First-principles data

reaction RuCp2* → Ru(cyclo[CCHCHCHCH])(Cp)* + H* on Ru(10-15) precovered with 8.9 NH per nm², 1.69 nm² cell / RPBE//rev-vdW-DF2 (remark: the clean surface was searched harder than the layer; it binds differently on the clean surface) / change in apparent activation energy relative to the clean surface, both measured from the gas phase 2.07 eV